Task: estimate the r2SCAN-L result for Mg5Sn3 (space group P4/mmm) (at the lattice parameters of Cd5Sn3).
Answer: average DOS within approximately ±0.2 eV of the Fermi level 0.453 states/eV per atom